Simulation summary

Mg2Zn3S4Se [I-4m2]
functional: DFT (r2SCAN)
electron band mass: 0.22 mₑ

VPt12Pd3 [P4/mmm], gold on the platinum site (site 3 of 5), 4.17% Au
functional: DFT (r2SCAN)
density of states within about 0.4 eV of the Fermi energy: 1.288 states/eV per atom

ZrTaC2 [Pmmn], (010) face, 4.6 Å film
functional: DFT (r2SCAN)
calculated bandgap: 0.00 eV

L12 Pt3In [Pm-3m], (311) face, 3.6 Å film
functional: hybrid DFT (HSE06)
calculated bandgap: 0.00 eV
experiment: bulk Pt3In (Cu3Au type, Pm-3m): band gap = 0 eV (a metal, no gap)

CoAuIn3 [P3m1], Sn substituting for In (9-fold site), 1 in 18
functional: PET-OMat-S (machine-learned potential)
substitution energy E_sub: 0.03 eV

thallium tetrafluoroaluminate [C2/c], neutral aluminum vacancy, 24-atom cell
functional: DFT (LDA)
calculated largest gap near E_F: 3.376 eV
calculated energy gap between occupied and unoccupied states: 0.000 eV

Sc4ZrCu [P4/mmm], neutral interstitial nitrogen, 24-atom cell, from the pure elements
functional: hybrid DFT (HSE06)
remark: doubtful: it includes the strain energy of another functional's geometry
E_f: -3.99 eV

NiCuAl3 [R3m], (11-20) surface, 8.3 Å film
functional: HISS
remark: doubtful: it includes the strain energy of another functional's geometry
surface formation energy: 1.46 J m-2

La2Ni3CuAs4 [P-4m2], lithium on the copper site, 1 in 4
functional: DFT (PBEsol)
substitution energy E_sub: -0.68 eV

ordered Cd0.6Hg0.4Se0.2Te0.8 [Imm2], (100) face, 6.8 Å film
functional: DFT (PBEsol)
surface formation energy: 0.25 J m-2

BaAgAuF12 [Pmm2]
functional: r2SCAN+D4
remark: doubtful: it includes the strain energy of another functional's geometry
enthalpy of mixing ΔH_mix from the P-4m2 end members BaAu2F12 and BaAg2F12: -1.344 meV per atom

Ag2InNiF8 [P2/m], neutral indium-on-silver antisite, 24-atom cell
functional: PBEsol+DMFT
largest paramagnetic-state d-shell local moment at long times: 1.945 μ_B
largest unscreened (instantaneous) d-shell local moment: 1.959 μ_B

Pd3S [Cmcm], (100) face, 3.7 Å film
functional: DFT (r2SCAN)
density of states within about 0.2 eV of the Fermi energy: 0.942 states/eV per atom

TaMoN [P4/nmm], Nb substituting for Ta, 1 in 8
functional: DFT (LDA)
remark: doubtful: it includes the strain energy of another functional's geometry
substitution energy E_sub: 0.11 eV

Au2Sn [I4/mmm], (101) face, 13.6 Å film
functional: hybrid DFT (HSE06)
remark: doubtful: it includes the strain energy of another functional's geometry
surface formation energy: 0.66 J m-2

HfV3C4 [R-3m]
functional: DFT (PBEsol)
lowest Γ-point phonon frequency excluding acoustic modes (imaginary reported as negative): 130.8 1/cm

PdCu2In [P4/mmm]
functional: r2SCAN+SOC
density of states within about 0.4 eV of the Fermi energy: 0.348 states/eV per atom

SnGeTe3 [P-31m]
functional: rVV10
lowest Γ-point phonon frequency excluding acoustic modes (imaginary reported as negative): 15.59 1/cm

CdSn4Se5 [I4/mmm], (001) face, 14.7 Å film
functional: DFT (PBEsol)
surface formation energy: 0.29 J m-2

Ta5Si3 [Fmmm], Sn substituting for Si (site 1 of 3), 1 in 12
functional: HSE12s
density of states within about 0.4 eV of the Fermi energy: 0.294 states/eV per atom

ordered Hf0.5Zr0.5B2 [P6/mmm], (11-20) face, 4.7 Å film
functional: HISS+SOC
density of states within about 0.2 eV of the Fermi energy: 0.277 states/eV per atom

SC16 gallium arsenide
functional: DFT (r2SCAN)
a: 6.962 angstrom

wurtzite-stannite Cu2CdSiSe4, bismuth on the cadmium site, 1 in 4
functional: hybrid DFT (HSE06)
calculated largest gap near E_F: 0.907 eV
calculated energy gap between occupied and unoccupied states: 0.907 eV
M_tot per cell: 1 μ_B
maximum local spin moment: 0.348 μ_B

MgYCu2 [Fm-3m], (110) face, 11.6 Å film
functional: DFT (PBEsol)
surface formation energy: 1.20 J m-2

ordered InP0.125As0.375Sb0.5 [Pm], neutral antimony vacancy (site 4 of 4), 32-atom cell
functional: DFT (r2SCAN)
avg. 1NN radial relaxation around the defect (+ outward, − inward): -0.314 angstrom
largest displacement of a host atom: 0.875 angstrom

Hf2TaMoSi2 [Pmc21], (010) face, 16.5 Å film
functional: DFT (PBEsol)
density of states within about 0.2 eV of the Fermi energy: 0.477 states/eV per atom

SrAg2SeTe [P3m1]
functional: MACE-MPA-0 (machine-learned potential)
bulk modulus B_0: 41 GPa

quadruple perovskite YV4Cu3O12, neutral oxygen vacancy, 40-atom cell, from the pure elements
functional: DFT (r2SCAN)
E_f: 4.08 eV

ordered Hf0.8Zr0.2Se1.6Te0.4 [P3m1]
functional: rev-vdW-DF2
density of states within about 0.4 eV of the Fermi energy: 0.200 states/eV per atom

La2Au4Ga3Sb [P-4m2], neutral gallium vacancy (5-fold site), 30-atom cell
functional: hybrid DFT (HSE06)
density of states within about 0.4 eV of the Fermi energy: 0.406 states/eV per atom

lithium thiogallate [I-42d]
functional: hybrid DFT (HSE06)
hole conductivity effective mass (directional harmonic mean): 0.603 mₑ

Fe4Zn3, (001)-oriented film, about 10 Å thick ({100} on the underlying cubic axes)
functional: DFT (PBEsol)
vacuum work function: 3.96 eV